crystal, case, method, remark, result
gas-phase reaction AlCl(OiPr)2 → Al(OiPr)2 + Cl, -, r²SCAN-D4//PBE0-D3(BJ), not checked against measurements, reaction enthalpy for bond cleavage at 298 K 491.0 kJ mol⁻¹
amorphous In-Ga-Zn oxide (In:Ga:Zn = 2:1:1), "H atom (neighbours In at 1.83 Å (which has 4 O), In at 2.09 Å (5 O); nearest O at 2.90 and 2.97 Å) at an O vacancy holding one H (charge +1; as H on metal; the missing O was bonded to 2 In and 1 Ga; nearest metals In at 2.1 Å, In at 2.1 Å, Ga at 2.8 Å, Zn at 3.7 Å and Ga at 3.9 Å)", DFT (r2SCAN), "such values missed their lab check, which had only other elements; a learned potential made the glass; includes a lasting rearrangement of the glass", ²H quadrupolar coupling constant (C_Q) 0.053 MHz; electric-field-gradient (EFG) asymmetry η 0.21
non-crystalline Al2O3 carrying 7.2 fluorine atoms per nm² of surface, "F atom (in F6Mo; bonded to Mo; one of 2 alike) of reacted MoF6 (turned into F6MoO (with O from the slab, on Al)), areal coverage of 0.90 per square nanometer", r²SCAN on r²SCAN+rVV10 geometries, "one small patch, and a learned potential made the glass; the surface is metastable, as it has a lower form; other products may be lower", ground-state Bader charge of F -0.53 e
dissociative electron attachment to gas-phase Ni(PF3)3 producing Ni(PF3)2⁻ and PF3, -, B2GP-PLYP-D3(BJ)//ωB97X-D3(BJ), not checked against measurements; the double hybrid and the other functionals disagree; spin-contaminated, thermochemical reaction threshold ΔE(0 K) 2.16 eV
gas-phase dissociative electron attachment e⁻ + NiCl2(NCMe) → NiCl(NCMe) + Cl⁻, NCMe: acetonitrile, B2GP-PLYP-D3(BJ)//ωB97X-D3(BJ), not checked against measurements, thermochemical reaction threshold ΔE(0 K) -1.12 eV
diffusion of the Si vacancy along the Σ3 (112)[1-10] symmetric tilt grain boundary in fluorite CoSi2, -, DFT (PBEsol), not checked against measurements, "defect segregation energy, E_seg, from the CoSi2 bulk to the boundary (negative for attraction) -0.93 eV"
interstitial H near the interface of Si3N4 with GaN of either polarity, "in amorphous Si3N4, 0.9 Å from interface 2 with N-face GaN(000-1), bonded to 1 N in charge state +1 and to 1 Si in charge state -1", hybrid DFT (HSE06), one site in one model; this method missed its lab check; includes rebonding, configuration-coordinate difference ΔQ between the +1 and -1 charge states 4.8 amu^½ Å
wet-etch step in which aqueous F⁻ breaks the Hf-O bond of the HfO2 cluster model Hf(OH)3-OHf(OH)3, "no further explicit waters, etchant at 1 mol/L, a path on which the metal first binds the new group", B3LYP-D4/C-PCM, "this method missed its lab check; the metal has fewer neighbors than in many solids, so may react far more easily than its film; the metal may hold too few waters; with so few waters the separated reactants lie too high, so the etchant seems too reactive; ωB97M-V's barriers on metals are below measured ones; forms with a further bridge, which can be much lower, were left out", G(top) − G(bottom) at 25 °C for the two points that set the ωB97M-V barrier 111.3 kJ mol⁻¹
"wz-GaN:Zn,Ti with 4.17% Zn and 4.17% Ti as percentages of all cation sites", "unstressed, one Ga44Zn2Ti2N48 SQS, uniform polarity inversion across the flat-layer hexagonal state", r²SCAN+rVV10, this method missed its lab check; real films switch at far lower fields, "forward-switching intrinsic Ec, from the steepest gradient of the energy–polarization path 37.6 MV/cm; intrinsic coercive field from the maximum slope of the switching path, backward 37.0 MV/cm"
amorphous In-Ga-Zn oxide (In:Ga:Zn = 1:4:1), "In atom (neighbours O at 2.10, 2.13, 2.13, 2.16 and 2.27 Å; nearest metal Ga at 3.26 Å; 5.17 Å from the defect) at an O vacancy (charge +1; the missing O was bonded to 1 Ga and 2 Zn; nearest metals Zn at 1.6 Å, Ga at 2.0 Å, Zn at 2.2 Å, Ga at 3.2 Å and In at 3.6 Å)", DFT (r2SCAN), not checked against measurements; a learned potential made the glass; this method's Ga and In couplings were 30 to 70% too small in two measured radicals; the isotropic part lacks core polarization; this form is never the stable one in HSE06, ¹¹⁵In hyperfine tensor average (Axx + Ayy + Azz)/3 73.4 MHz; ¹¹⁵In hyperfine interaction along the principal axis of weakest coupling 70.3 MHz; principal ¹¹⁵In hyperfine coupling constant of intermediate magnitude 70.7 MHz; ¹¹⁵In A-tensor principal value (largest by absolute value) 79.3 MHz
the gas-phase reaction SiI3CH2CHCH2 → SiI2CHCHCH2 + HI, -, PBE0-D3(BJ), the same calculation in ωB97M-V missed its lab check on main-group barriers; the saddle lies below the separated products, "one-step enthalpy of activation, 298 K 275.2 kJ mol⁻¹; Eyring activation entropy at 298 K and 1 bar (single step) 7 J/(mol K)"
gas-phase DI channel e⁻ + RhO3 → 2e⁻ + RhO2⁺ + O, -, PBE0-D3(BJ)//ωB97X-D3(BJ), not checked against measurements, thermochemical reaction threshold ΔE(0 K) 13.06 eV
the reaction Si2H6* → 2 SiH3* on Si-terminated tetragonal MoSi2(112), -, harmonic transition-state theory on rev-vdW-DF2, this method missed its lab check on barriers; DFT didn't follow the whole path, "log10 of the forward rate constant in s⁻¹ at 200 °C 6.0; log10 of the forward rate constant in s⁻¹ at 300 °C 7.0; log10 of the forward rate constant in s⁻¹ at 400 °C 7.7; log10 kb (s⁻¹ per site, unit coverages) at 300 °C -4.2; log10 of the reactive sticking coefficient at 300 °C -5.0"
gas-phase reaction Hf(CH3)2Cp2 + cyclo[NHSiH2NHSiH2] → Hf(NHSiH2NHSiH2CH3)(CH3)Cp2, second reactant: a molecular model of a silazane ring of two Si; surface modeled: silicon nitride, r²SCAN-D4//ωB97X-D3(BJ), not checked against measurements; a structure keeps a stray imaginary mode, enthalpy barrier at 298 K with respect to the free reactants on the singlet potential energy surface 52.8 kJ mol⁻¹
vacuum-separated ZrO2 (001) slab containing 6 cation planes and constructed from the non-centrosymmetric orthorhombic structure (space group Pca2_1), "polar axis c, 1×2 cell, with 2 × (OH⁻ added on the positive face and H⁺ added on the negative face), doped with 1 Ge for Zr per 53 Å² cell, dopants in the middle layers", LDA on r²SCAN+rVV10 geometries, not checked against measurements; sensitive to the arrangement of H; its sign can depend on which middle layer the dopants took, change in vacuum-level offset upon doping (positive-polarization face minus negative-polarization face) 0.79 eV
the gas-phase dissociative electron attachment e⁻ + Ru(EtCp)Et(CO) → Ru(EtCp)Et⁻ + CO, -, B2GP-PLYP-D3(BJ)//ωB97X-D3(BJ), not checked against measurements, thermochemical reaction threshold ΔE(0 K) 2.02 eV